{"compound": "amorphous SiO2 surface model (OH coverage = 4.1 nm⁻²)", "system": "band of the rock of CH2 bonded to C and N (mixed with the rock of CH3 bonded to C; rock of CH3 bonded to N; the higher in wavenumber of 2 such; one mode per cell) at the reacting site before the step O-H* + (O)2Hf(NEtMe)2* → (O)3Hf(NEtMe)* + HNEtMe (earlier: Hf(NEtMe)4 binds at O-H and loses NEtMe as HNEtMe, then the grafted group loses NEtMe as HNEtMe to another O-H), 1.5 nm² cell", "method": "rev-vdW-DF2", "remark": "not checked against measurements; one small patch, and a learned potential made the glass", "absolute IR intensity A per cell (E-field perpendicular to the surface) [km/mol]": 3.0}